First-principles data

An O atom (bonded to 2 Ga and 1 Zn at 1.82 to 2.04 Å) in amorphous Ga-Zn oxide (Ga:Zn = 1:1) (defect-free, quenched sample 7) was studied in r²SCAN with semicore states (remark: such values missed their lab check; a learned potential made the glass; the sign means little, as η is near 1), where its NQCC C_Q for ¹⁷O equals 5.64 MHz.

An O atom (bonded to 3 In and 1 Ga; 3.10 Å from the defect) at interstitial H (charge +1; as a hydroxyl; nearest metals In at 2.6 Å, In at 2.6 Å, In at 2.6 Å, Zn at 2.7 Å and Zn at 3.0 Å) in amorphous InGaZnO4 quenched at 3 K/ps was studied in r²SCAN (remark: such values missed their lab check; a learned potential made the glass), where its NQCC C_Q for ¹⁷O equals 2.80 MHz and its asymmetry parameter η of the electric field gradient tensor equals 0.37.

An O atom (bonded to 2 In and 1 Ga; 3.02 Å from the defect) at an O vacancy (charge 0; the missing O was bonded to 4 In; nearest metals In at 1.6 Å, In at 2.2 Å, In at 2.2 Å, In at 2.6 Å and In at 3.6 Å) in amorphous In-Ga oxide (In:Ga = 2:1) was studied in HSE06 on r²SCAN geometries (remark: such values missed their lab check; a learned potential made the glass), where its NQCC C_Q for ¹⁷O equals 4.50 MHz.

Within r²SCAN with semicore states, an O atom (bonded to 2 Ga and 1 Zn at 1.84 to 2.08 Å) in amorphous Ga-Zn oxide (Ga:Zn = 5:1) (defect-free, quenched sample 8) (remark: such values missed their lab check; a learned potential made the glass) is found to have a NQCC C_Q for ¹⁷O of 5.34 MHz.

An O atom (bonded to 1 In, 2 Ga and 1 Zn; 3.37 Å from the defect) at an O vacancy holding one H (charge -1; as H on metal; the missing O was bonded to 2 In, 1 Ga and 1 Zn; nearest metals Zn at 1.9 Å, In at 2.3 Å, In at 2.3 Å, Ga at 2.5 Å and In at 3.4 Å) in In-Ga-Zn oxide (amorphous, 1:2:1 metal atomic ratio) was studied in r²SCAN (remark: such values missed their lab check; a learned potential made the glass; it may ionize in a larger cell; metals trap two of the electrons, and in HSE06 such forms are almost never as stable as charge +1; the sign means little, as η is near 1), where its NQCC C_Q for ¹⁷O equals -2.64 MHz and its asymmetry parameter η of the electric field gradient tensor equals 0.94.

Within HSE06 on r²SCAN geometries, an O atom (bonded to 1 In and 3 Zn; 2.88 Å from the defect) at an O vacancy holding one H (charge +1; as H on metal; the missing O was bonded to 1 In and 3 Zn; nearest metals Zn at 1.8 Å, In at 2.1 Å, Zn at 2.5 Å, Zn at 2.6 Å and Zn at 2.9 Å) in amorphous In-Zn oxide (In:Zn = 1:3) (remark: such values missed their lab check; a learned potential made the glass) is found to have a NQCC C_Q for ¹⁷O of 2.68 MHz.

An O atom (bonded to 1 Ga and 3 Zn; 3.40 Å from the defect) at an O vacancy (charge 0; the missing O was bonded to 1 Ga and 3 Zn; nearest metals Zn at 1.5 Å, Ga at 1.7 Å, Zn at 2.2 Å, Zn at 2.2 Å and Zn at 3.3 Å) in a-Ga-Zn-O (cation ratio Ga:Zn = 1:2) was studied in LAK on r²SCAN geometries (remark: such values missed their lab check; a learned potential made the glass), where its NQCC C_Q for ¹⁷O equals 3.40 MHz.

Within LAK on r²SCAN geometries, an O atom (bonded to 3 Ga; 3.35 Å from the defect) at an O vacancy holding one H (charge +1; as H on metal; the missing O was bonded to 3 Ga; nearest metals Ga at 1.9 Å, Ga at 2.0 Å, Ga at 2.4 Å, Ga at 2.8 Å and Ga at 3.6 Å) in a-Ga2O3 (remark: such values missed their lab check; a learned potential made the glass) is found to have a NQCC C_Q for ¹⁷O of 5.48 MHz.

Within LAK on r²SCAN geometries, an O atom (bonded to 1 In, 2 Ga and 1 Zn; 2.88 Å from the defect) at an O vacancy (charge +2; the missing O was bonded to 1 In, 1 Ga and 1 Zn; nearest metals Zn at 2.2 Å, In at 2.4 Å, Ga at 2.7 Å, Ga at 3.2 Å and Ga at 3.8 Å) in amorphous In-Ga-Zn oxide (In:Ga:Zn = 1:4:1) (remark: such values missed their lab check; a learned potential made the glass) is found to have a NQCC C_Q for ¹⁷O of 3.31 MHz.

Within LAK on r²SCAN geometries, an O atom (bonded to 2 In and 2 Zn; 3.82 Å from the defect) at an O vacancy with one H 2.0 Å away (charge -1; as H on metal; the missing O was bonded to 3 In and 1 Zn; the metals nearest to the vacant site are Zn at 1.5 Å, In at 2.0 Å, In at 2.3 Å, In at 2.8 Å and In at 3.0 Å) in a-In-Zn-O (cation ratio In:Zn = 1:1) (remark: such values missed their lab check; a learned potential made the glass; it may ionize in a larger cell; metals trap two of the electrons, and in HSE06 such forms are almost never as stable as charge +1) is found to have a NQCC C_Q for ¹⁷O of -3.28 MHz.

An O atom (bonded to 3 Ga; 3.05 Å from the defect) at an O vacancy with one H 3.4 Å away (charge +1; as H on metal; the missing O was bonded to 1 In and 3 Ga; the metals nearest to the vacant site are Ga at 1.8 Å, Ga at 2.0 Å, Ga at 2.2 Å, In at 2.7 Å and Ga at 3.3 Å) in a-In-Ga-O (cation ratio In:Ga = 1:2) was studied in r²SCAN (remark: such values missed their lab check; a learned potential made the glass), where its NQCC C_Q for ¹⁷O equals 5.32 MHz and its asymmetry parameter η of the electric field gradient tensor equals 0.30.

Within HSE06 on r²SCAN geometries, an O atom (bonded to 1 In and 2 Ga; 2.96 Å from the defect) at an O vacancy (charge 0; the missing O was bonded to 3 Ga; nearest metals Ga at 1.4 Å, Ga at 1.7 Å, Ga at 2.8 Å, Ga at 3.1 Å and Ga at 3.3 Å) in a-In-Ga-O (cation ratio In:Ga = 1:5) (remark: such values missed their lab check; a learned potential made the glass; includes a lasting rearrangement of the glass) is found to have a NQCC C_Q for ¹⁷O of 6.82 MHz.

Within r²SCAN, an O atom (bonded to 3 In and 1 Zn; 2.88 Å from the defect) at an O vacancy with one H 2.7 Å away (charge -1; as H on metal; the missing O was bonded to 3 In; the metals nearest to the vacant site are Ga at 1.6 Å, In at 2.1 Å, In at 2.1 Å, In at 2.2 Å and In at 3.9 Å) in In-Ga-Zn oxide (amorphous, 10:1:1 metal atomic ratio) (remark: such values missed their lab check; a learned potential made the glass; it may ionize in a larger cell; metals trap two of the electrons, and in HSE06 such forms are almost never as stable as charge +1) is found to have a NQCC C_Q for ¹⁷O of 2.75 MHz and an asymmetry parameter η of the electric field gradient tensor of 0.37.

Within r²SCAN, an O atom (bonded to 2 Ga and 1 Zn; 2.88 Å from the defect) at an O vacancy (charge +2; the missing O was bonded to 1 In and 2 Ga; nearest metals Ga at 1.8 Å, In at 2.4 Å, Ga at 2.7 Å, Ga at 3.2 Å and In at 3.6 Å) in In-Ga-Zn oxide (amorphous, 1:1:2 metal atomic ratio) (remark: such values missed their lab check; a learned potential made the glass) is found to have a NQCC C_Q for ¹⁷O of 4.06 MHz and an asymmetry parameter η of the electric field gradient tensor of 0.77.

An O atom (neighbours Ga at 1.81 Å (which has 4 O), Ga at 1.86 Å (4 O); 3.0 Å from the defect) at interstitial H (charge -1; as H on metal; nearest metals In at 1.8 Å, Zn at 1.9 Å, Ga at 2.3 Å, In at 2.6 Å and In at 3.5 Å) in amorphous In-Ga-Zn oxide (In:Ga:Zn = 2:3:1) was studied in r²SCAN (remark: such values missed their lab check; a learned potential made the glass; usually not the lowest form at this charge; includes a lasting rearrangement of the glass), where its NQCC C_Q for ¹⁷O equals -4.24 MHz and its asymmetry parameter η of the electric field gradient tensor equals 0.82.

Within LAK on r²SCAN geometries, an O atom (bonded to 2 Ga and 2 Zn; 2.41 Å from the defect) at an O vacancy holding two H (charge 0; as two H on metals; the missing O was bonded to 2 Ga and 2 Zn; nearest metals Ga at 2.2 Å, Ga at 2.4 Å, Zn at 2.5 Å, Zn at 2.6 Å and Ga at 3.6 Å) in a-Ga-Zn-O (cation ratio Ga:Zn = 2:1) (remark: such values missed their lab check; a learned potential made the glass) is found to have a NQCC C_Q for ¹⁷O of 1.86 MHz.

Within r²SCAN with semicore states, an O atom (bonded to 3 In and 1 Zn at 1.99 to 2.23 Å) in In-Ga-Zn oxide (amorphous, 4:1:1 metal atomic ratio) (quenched structure 6, no defects) (remark: such values missed their lab check; a learned potential made the glass) is found to have a NQCC C_Q for ¹⁷O of -2.24 MHz.

An O atom (bonded to 3 In and 1 Ga; 3.98 Å from the defect) at interstitial H (charge +1; as a hydroxyl; nearest metals Ga at 2.5 Å, In at 2.7 Å, In at 2.7 Å, Ga at 2.8 Å and In at 3.1 Å) in a-In-Ga-O (cation ratio In:Ga = 1:1) was studied in r²SCAN (remark: such values missed their lab check; a learned potential made the glass), where its NQCC C_Q for ¹⁷O equals 1.61 MHz and its asymmetry parameter η of the electric field gradient tensor equals 0.76.

Within HSE06 on r²SCAN geometries, an O atom (bonded to 2 Ga and 2 Zn; 2.84 Å from the defect) at interstitial H (charge -1; as a hydroxyl; nearest metals Zn at 2.4 Å, Ga at 2.4 Å, Ga at 2.6 Å, Ga at 2.8 Å and Zn at 3.1 Å) in In-Ga-Zn oxide (amorphous, 1:3:6 metal atomic ratio) (remark: such values missed their lab check; a learned potential made the glass; metals trap two of the electrons, and in HSE06 such forms are almost never as stable as charge +1) is found to have a NQCC C_Q for ¹⁷O of -2.04 MHz.

Within HSE06 on r²SCAN geometries, an O atom (bonded to 2 In and 2 Zn; 2.66 Å from the defect) at interstitial H (charge -1; as H on metal; nearest metals Zn at 1.7 Å, Zn at 1.9 Å, In at 2.3 Å, Ga at 2.4 Å and Zn at 3.1 Å) in amorphous In-Ga-Zn oxide (In:Ga:Zn = 5:1:3) (remark: such values missed their lab check; a learned potential made the glass; usually not the lowest form at this charge) is found to have a NQCC C_Q for ¹⁷O of 2.79 MHz.

Within r²SCAN, an O atom (bonded to 2 In and 1 Ga; 2.96 Å from the defect) at an O vacancy (charge 0; the missing O was bonded to 3 In and 1 Zn; nearest metals In at 1.9 Å, Zn at 2.3 Å, In at 2.4 Å, In at 2.5 Å and Zn at 2.8 Å) in In-Ga-Zn oxide (amorphous, 2:1:3 metal atomic ratio) (remark: such values missed their lab check; a learned potential made the glass; it may ionize in a larger cell) is found to have a NQCC C_Q for ¹⁷O of 4.51 MHz and an asymmetry parameter η of the electric field gradient tensor of 0.52.

Within LAK on r²SCAN geometries, an O atom (bonded to 1 In and 3 Zn at 1.93 to 2.29 Å) (the lower in coupling of 2 such) in a-In-Zn-O (cation ratio In:Zn = 1:5) (quenched structure 3, no defects) (remark: such values missed their lab check; a learned potential made the glass; the sign means little, as η is near 1) is found to have a NQCC C_Q for ¹⁷O of -2.18 MHz.

Within LAK on r²SCAN geometries, an O atom (bonded to 3 In at 2.08 to 2.26 Å) in amorphous In-Ga oxide (In:Ga = 3:1) (defect-free, quenched sample 8) (remark: such values missed their lab check; a learned potential made the glass) is found to have a NQCC C_Q for ¹⁷O of 4.27 MHz.

An O atom (bonded to 2 In and 2 Ga; 2.94 Å from the defect) at an O vacancy (charge 0; the missing O was bonded to 1 In, 1 Ga and 1 Zn; nearest metals Zn at 2.1 Å, In at 2.3 Å, Ga at 2.5 Å, Ga at 2.6 Å and Zn at 3.2 Å) in In-Ga-Zn oxide (amorphous, 3:2:1 metal atomic ratio) was studied in HSE06 on r²SCAN geometries (remark: such values missed their lab check; a learned potential made the glass), where its NQCC C_Q for ¹⁷O equals 4.03 MHz.